Relaxed structures from a DFT study of the reaction Zn (adatom) + Al (top layer) → Zn (top layer) + Al (adatom) (incorporation of an adatom) on clean AlAs(110)

They can include metastable forms, forms that only their symmetry keeps from distorting, and reference structures, such as a clean host or a free molecule. Many lattices were held, and may come from another functional. Learned potentials proposed many of the starting structures, and made any amorphous part.

A slab (30 Al, 30 As, 12 H and 1 Zn atoms), relaxed in r2SCAN+rVV10 with the first 24 atoms held:
73
Lattice="12.0183 0 0 0 11.331 0 0 0 25" pbc="T T F"
H 0 0.912 6
H 4.006 0.912 6
H 8.012 0.912 6
H 2.003 3.366 6.041
H 6.009 3.366 6.041
H 10.015 3.366 6.041
H 0 6.578 6
H 4.006 6.578 6
H 8.012 6.578 6
H 2.003 9.031 6.041
H 6.009 9.031 6.041
H 10.015 9.031 6.041
Al 0 0 7.29
Al 4.006 0 7.29
Al 8.012 0 7.29
As 2.003 4.249 7.29
As 6.009 4.249 7.29
As 10.015 4.249 7.29
Al 0 5.665 7.29
Al 4.006 5.665 7.29
Al 8.012 5.665 7.29
As 2.003 9.915 7.29
As 6.009 9.915 7.29
As 10.015 9.915 7.29
As 8.016 1.344 9.319
As 12.012 1.344 9.318
As 4.005 1.357 9.305
Al 1.993 2.76 9.267
Al 6.017 2.76 9.267
Al 10.014 2.765 9.27
As 4.006 7.008 9.306
As 8.015 7.009 9.322
As 12.015 7.009 9.322
Al 2.003 8.421 9.261
Al 6.008 8.421 9.259
Al 10.015 8.428 9.268
As 1.989 4.148 11.297
As 6.02 4.146 11.297
As 10.014 4.138 11.316
Al 4.004 5.549 11.254
Al 8.015 5.579 11.297
Al 12.013 5.581 11.298
As 2.002 9.837 11.282
As 6.007 9.84 11.277
As 10.015 9.826 11.303
Al 4.003 11.269 11.275
Al 8.014 11.258 11.299
Al 12.017 11.26 11.3
As 4.001 6.962 13.22
As 7.987 1.344 13.322
As 0.023 1.35 13.322
As 4.003 1.418 13.256
As 0.005 7.021 13.302
As 8.004 7.02 13.303
Al 2.036 8.412 13.307
Al 5.97 8.407 13.29
Al 2.003 2.846 13.419
Al 6.007 2.838 13.416
Al 10.014 2.761 13.404
Al 10.014 8.427 13.359
Al 3.981 10.916 14.781
Al 0.015 5.17 14.87
Al 7.997 5.163 14.865
Al 8.036 10.811 14.857
Al 12.005 10.813 14.853
Al 4.008 5.473 15.205
As 5.94 9.677 15.446
As 5.994 4.045 15.534
As 10.016 4.013 15.511
As 2.019 4.055 15.541
As 10.017 9.621 15.529
As 2.051 9.657 15.469
Zn 4.16 7.709 16.329

A slab (30 Al, 30 As, 12 H and 1 Zn atoms), relaxed in r2SCAN+rVV10 with the first 24 atoms held:
73
Lattice="12.0183 0 0 0 11.331 0 0 0 25" pbc="T T F"
H 0 0.912 6
H 4.006 0.912 6
H 8.012 0.912 6
H 2.003 3.366 6.041
H 6.009 3.366 6.041
H 10.015 3.366 6.041
H 0 6.578 6
H 4.006 6.578 6
H 8.012 6.578 6
H 2.003 9.031 6.041
H 6.009 9.031 6.041
H 10.015 9.031 6.041
Al 0 0 7.29
Al 4.006 0 7.29
Al 8.012 0 7.29
As 2.003 4.249 7.29
As 6.009 4.249 7.29
As 10.015 4.249 7.29
Al 0 5.665 7.29
Al 4.006 5.665 7.29
Al 8.012 5.665 7.29
As 2.003 9.915 7.29
As 6.009 9.915 7.29
As 10.015 9.915 7.29
As 8.016 1.345 9.318
As 12.013 1.347 9.316
As 4.008 1.357 9.307
Al 1.998 2.761 9.266
Al 6.017 2.763 9.269
Al 10.014 2.765 9.269
As 4.007 7.009 9.308
As 8.014 7.008 9.322
As 12.014 7.011 9.322
Al 2.004 8.418 9.254
Al 6.009 8.423 9.262
Al 10.012 8.427 9.267
As 1.996 4.148 11.295
As 10.019 4.143 11.312
As 6.021 4.152 11.3
Al -0.001 5.581 11.296
Al 4.009 5.557 11.263
Al 8.018 5.582 11.299
As 2.003 9.849 11.263
As 6.009 9.832 11.288
As 10.006 9.826 11.303
Al 4.016 11.27 11.278
Al 8.006 11.266 11.301
Al 12.006 11.255 11.288
As 4.016 6.968 13.235
As 0.015 1.344 13.307
As 4.01 1.408 13.266
As 7.986 1.369 13.315
As 0.008 7.02 13.306
As 8.007 7.021 13.303
Al 2.042 8.408 13.26
Al 5.983 8.421 13.329
Al 2.001 2.825 13.403
Al 10.011 2.77 13.397
Al 5.998 2.857 13.428
Al 10.015 8.429 13.359
Al 8.018 10.834 14.841
Al 11.964 10.823 14.847
Al 4.087 10.902 14.791
Al 0 5.15 14.859
Al 7.978 5.177 14.877
Al 3.963 5.478 15.225
As 2.064 9.716 15.41
As 1.993 4.016 15.519
As 9.996 4.012 15.509
As 6.003 9.648 15.492
As 10.001 9.63 15.526
As 5.968 4.073 15.554
Zn 3.339 7.628 16.326

A slab (30 Al, 30 As, 12 H and 1 Zn atoms), relaxed in r2SCAN+rVV10 with the first 24 atoms held:
73
Lattice="12.0183 0 0 0 11.331 0 0 0 25" pbc="T T F"
H 0 0.912 6
H 4.006 0.912 6
H 8.012 0.912 6
H 2.003 3.366 6.041
H 6.009 3.366 6.041
H 10.015 3.366 6.041
H 0 6.578 6
H 4.006 6.578 6
H 8.012 6.578 6
H 2.003 9.031 6.041
H 6.009 9.031 6.041
H 10.015 9.031 6.041
Al 0 0 7.29
Al 4.006 0 7.29
Al 8.012 0 7.29
As 2.003 4.249 7.29
As 6.009 4.249 7.29
As 10.015 4.249 7.29
Al 0 5.665 7.29
Al 4.006 5.665 7.29
Al 8.012 5.665 7.29
As 2.003 9.915 7.29
As 6.009 9.915 7.29
As 10.015 9.915 7.29
Al 10.017 2.75 9.249
As 0.008 1.344 9.32
As 3.998 1.343 9.324
As 8.012 1.339 9.312
Al 2.005 2.772 9.28
Al 6.006 2.755 9.26
As 0.009 7.008 9.323
As 3.998 7.003 9.32
As 8.008 7.033 9.295
Al 2.008 8.43 9.271
Al 5.989 8.427 9.266
Al 10.027 8.42 9.263
As 10.016 4.196 11.246
Al 8.013 11.178 11.236
As 2.011 4.164 11.324
As 6.003 4.197 11.261
Al 0.018 5.597 11.311
Al 3.998 5.628 11.335
Al 8.007 5.619 11.261
As 2.001 9.784 11.329
As 5.984 9.812 11.299
As 10.038 9.795 11.3
Al 0.01 11.231 11.283
Al 3.99 11.246 11.3
As 8.006 1.299 13.191
Al 9.989 2.731 13.212
As 8.005 7.124 13.227
As 12.011 1.344 13.275
As 4.009 1.367 13.298
Al 6.035 2.762 13.256
Al 1.99 2.771 13.394
As 4.048 6.981 13.373
As 12.001 6.971 13.37
Al 2.035 8.39 13.423
Al 5.975 8.51 13.425
Al 10.034 8.498 13.431
Al 7.99 5.288 14.721
Al 0.097 5.074 14.889
Zn 3.83 5.149 14.91
Al 4.02 10.848 14.867
Al 12.014 10.839 14.859
Al 8.027 11.135 15.211
As 6.115 3.996 15.423
As 9.915 4.014 15.375
As 2.007 9.689 15.51
As 6.029 9.741 15.541
As 10.013 9.724 15.543
As 1.974 3.824 15.617
Al 7.963 2.307 15.943

A slab (30 Al, 30 As, 12 H and 1 Zn atoms), relaxed in r2SCAN+rVV10 with the first 24 atoms held:
73
Lattice="12.0183 0 0 0 11.331 0 0 0 25" pbc="T T F"
H 0 0.912 6
H 4.006 0.912 6
H 8.012 0.912 6
H 2.003 3.366 6.041
H 6.009 3.366 6.041
H 10.015 3.366 6.041
H 0 6.578 6
H 4.006 6.578 6
H 8.012 6.578 6
H 2.003 9.031 6.041
H 6.009 9.031 6.041
H 10.015 9.031 6.041
Al 0 0 7.29
Al 4.006 0 7.29
Al 8.012 0 7.29
As 2.003 4.249 7.29
As 6.009 4.249 7.29
As 10.015 4.249 7.29
Al 0 5.665 7.29
Al 4.006 5.665 7.29
Al 8.012 5.665 7.29
As 2.003 9.915 7.29
As 6.009 9.915 7.29
As 10.015 9.915 7.29
As 4.006 1.341 9.312
As 8.02 1.344 9.32
As 12.01 1.345 9.319
Al 2.002 2.756 9.26
Al 6.01 2.757 9.26
Al 10.015 2.767 9.269
As 4.006 7.025 9.296
As 8.016 7.008 9.324
As 12.014 7.008 9.323
Al 1.997 8.425 9.267
Al 6.015 8.425 9.266
Al 10.015 8.424 9.268
Al 4.006 11.188 11.243
As 2.013 4.196 11.261
As 5.998 4.196 11.261
As 10.015 4.167 11.307
Al 0 5.598 11.312
Al 8.011 5.597 11.312
Al 4.006 5.653 11.297
As 1.976 9.812 11.299
As 6.036 9.811 11.3
As 10.015 9.767 11.332
Al 8.03 11.231 11.283
Al 12 11.232 11.282
As 4.007 1.319 13.203
As 4.006 7.126 13.244
As 0.008 1.348 13.273
As 8.004 1.349 13.274
Al 10.015 2.743 13.341
Al 2.019 2.764 13.257
Al 5.993 2.765 13.258
As 0.043 6.974 13.371
As 7.969 6.973 13.373
Al 10.015 8.381 13.434
Al 2.02 8.507 13.425
Al 5.993 8.506 13.426
Zn 4 5.342 14.755
Al 8.041 5.073 14.887
Al 11.987 5.075 14.885
Al 0.01 10.845 14.856
Al 8.003 10.845 14.856
Al 4.006 11.128 15.189
As 2.098 3.996 15.415
As 5.908 4 15.414
As 2.01 9.741 15.546
As 6.002 9.742 15.546
As 10.016 9.687 15.509
As 10.015 3.872 15.555
Al 4.005 2.315 15.965

A slab (30 Al, 30 As, 12 H and 1 Zn atoms), relaxed in r2SCAN+rVV10 with the first 24 atoms held:
73
Lattice="12.0183 0 0 0 11.331 0 0 0 25" pbc="T T F"
H 0 0.912 6
H 4.006 0.912 6
H 8.012 0.912 6
H 2.003 3.366 6.041
H 6.009 3.366 6.041
H 10.015 3.366 6.041
H 0 6.578 6
H 4.006 6.578 6
H 8.012 6.578 6
H 2.003 9.031 6.041
H 6.009 9.031 6.041
H 10.015 9.031 6.041
Al 0 0 7.29
Al 4.006 0 7.29
Al 8.012 0 7.29
As 2.003 4.249 7.29
As 6.009 4.249 7.29
As 10.015 4.249 7.29
Al 0 5.665 7.29
Al 4.006 5.665 7.29
Al 8.012 5.665 7.29
As 2.003 9.915 7.29
As 6.009 9.915 7.29
As 10.015 9.915 7.29
Al 1.992 8.379 9.197
As 8.011 1.333 9.322
As 4.03 1.365 9.309
As 11.998 1.36 9.318
Al 2.007 2.739 9.252
Al 6.024 2.77 9.27
Al 10 2.766 9.268
As 4.017 7.006 9.316
As 8.004 7.001 9.33
As 12.009 6.975 9.341
Al 6.007 8.435 9.274
Al 10.018 8.411 9.266
As 2.007 9.996 11.045
Al 4.027 0.024 11.337
As 2.036 4.138 11.273
As 6.01 4.096 11.343
As 9.994 4.099 11.335
Al 0.002 5.479 11.308
Al 4.027 5.529 11.254
Al 8.003 5.541 11.289
As 5.982 9.837 11.314
As 10.014 9.807 11.304
Al 8.008 11.231 11.297
Al 11.971 11.305 11.329
Al 1.968 8.629 12.968
As 0.025 7.042 13.223
As 3.947 7.057 13.189
As 7.999 1.305 13.3
As 7.994 6.976 13.281
As 0.02 1.286 13.426
As 3.853 1.395 13.419
Al 6.006 8.448 13.377
Al 9.977 8.449 13.396
Al 5.982 2.724 13.455
Al 10.017 2.747 13.466
Al 1.817 3.024 13.466
Al 11.917 4.779 14.41
Al 11.916 10.532 14.671
Zn 4.214 5.131 14.793
Al 8.019 5.096 14.822
Al 4.056 10.701 14.765
Al 7.998 10.774 14.823
Al 2.019 6.785 14.89
As 2.015 9.389 15.348
As 6.016 9.59 15.55
As 6.073 3.936 15.561
As 9.98 3.998 15.595
As 9.935 9.553 15.588
As 2.026 4.478 15.738

A slab (30 Al, 30 As, 12 H and 1 Zn atoms), relaxed in r2SCAN+rVV10 with the first 24 atoms held:
73
Lattice="12.0183 0 0 0 11.331 0 0 0 25" pbc="T T F"
H 0 0.912 6
H 4.006 0.912 6
H 8.012 0.912 6
H 2.003 3.366 6.041
H 6.009 3.366 6.041
H 10.015 3.366 6.041
H 0 6.578 6
H 4.006 6.578 6
H 8.012 6.578 6
H 2.003 9.031 6.041
H 6.009 9.031 6.041
H 10.015 9.031 6.041
Al 0 0 7.29
Al 4.006 0 7.29
Al 8.012 0 7.29
As 2.003 4.249 7.29
As 6.009 4.249 7.29
As 10.015 4.249 7.29
Al 0 5.665 7.29
Al 4.006 5.665 7.29
Al 8.012 5.665 7.29
As 2.003 9.915 7.29
As 6.009 9.915 7.29
As 10.015 9.915 7.29
Al 5.999 8.41 9.248
Al 10.019 8.405 9.244
As 0.007 1.349 9.317
As 3.998 1.348 9.32
As 8.012 1.373 9.29
Al 2.005 2.776 9.283
Al 5.994 2.771 9.278
Al 10.028 2.765 9.266
As 0.011 7.002 9.326
As 3.998 6.996 9.327
As 8.009 7.001 9.318
Al 2.009 8.426 9.267
As 10.013 9.84 11.244
As 6.01 9.859 11.241
Al 8.015 11.274 11.24
As 2.011 4.122 11.347
As 5.975 4.147 11.317
As 10.04 4.149 11.302
Al 8.003 5.515 11.252
Al 0.023 5.574 11.306
Al 3.991 5.605 11.34
As 2 9.825 11.304
Al 0.005 11.254 11.288
Al 3.994 11.268 11.304
As 8.006 1.461 13.184
As 7.997 6.969 13.23
Al 5.988 8.392 13.208
Al 9.998 8.385 13.222
As 4.032 1.336 13.345
As 11.99 1.316 13.324
As 0 7.001 13.32
Al 2.029 8.392 13.338
Al 10.026 2.838 13.42
As 4.012 6.994 13.352
Al 1.993 2.773 13.477
Al 6.003 2.876 13.472
Al 8.011 10.993 14.701
Al 0.024 5.12 14.886
Zn 3.998 5.138 14.93
Al 0.058 10.787 14.852
Al 3.93 10.793 14.858
Al 7.973 5.328 15.152
As 6.107 9.694 15.379
As 9.906 9.678 15.385
As 10.007 4.041 15.539
As 1.984 3.972 15.568
As 6.015 4.005 15.597
As 1.994 9.554 15.558
Al 7.977 7.876 15.988

A slab (30 Al, 30 As, 12 H and 1 Zn atoms), relaxed in r2SCAN+rVV10 with the first 24 atoms held:
73
Lattice="12.0183 0 0 0 11.331 0 0 0 25" pbc="T T F"
H 0 0.912 6
H 4.006 0.912 6
H 8.012 0.912 6
H 2.003 3.366 6.041
H 6.009 3.366 6.041
H 10.015 3.366 6.041
H 0 6.578 6
H 4.006 6.578 6
H 8.012 6.578 6
H 2.003 9.031 6.041
H 6.009 9.031 6.041
H 10.015 9.031 6.041
Al 0 0 7.29
Al 4.006 0 7.29
Al 8.012 0 7.29
As 2.003 4.249 7.29
As 6.009 4.249 7.29
As 10.015 4.249 7.29
Al 0 5.665 7.29
Al 4.006 5.665 7.29
Al 8.012 5.665 7.29
As 2.003 9.915 7.29
As 6.009 9.915 7.29
As 10.015 9.915 7.29
As 4.006 1.366 9.299
As 8.017 1.351 9.315
As 12.013 1.351 9.314
Al 1.996 2.769 9.275
Al 6.016 2.769 9.274
Al 10.015 2.767 9.269
As 4.006 6.995 9.329
As 8.014 7.005 9.321
As 12.016 7.005 9.321
Al 2.006 8.414 9.252
Al 6.006 8.414 9.252
Al 10.015 8.42 9.262
As 2.001 9.854 11.249
As 6.009 9.854 11.25
As 1.99 4.147 11.315
As 6.022 4.147 11.314
As 10.016 4.131 11.318
Al 4.006 5.552 11.305
Al 8.018 5.576 11.297
Al 12.013 5.576 11.297
As 10.014 9.812 11.296
Al 4.005 11.283 11.267
Al 8.023 11.256 11.285
Al 12.005 11.254 11.284
As 4.006 1.446 13.238
Al 2.025 8.421 13.247
Al 5.985 8.419 13.246
As 0.017 1.325 13.31
As 7.994 1.326 13.312
As 0.011 7.011 13.303
As 4.004 7.002 13.282
As 8 7.011 13.303
Al 10.015 8.406 13.349
Al 1.98 2.842 13.445
Al 6.031 2.843 13.445
Al 10.015 2.75 13.409
Al 4.005 10.943 14.742
Al 8.056 10.796 14.842
Al 11.975 10.796 14.841
Al 0.018 5.136 14.859
Al 7.987 5.136 14.858
Zn 3.997 5.213 15.041
As 2.07 9.674 15.413
As 5.941 9.673 15.412
As 10.012 4.009 15.503
As 10.015 9.584 15.537
As 1.974 4.001 15.572
As 6.028 4.007 15.569
Al 4.01 7.689 16.129
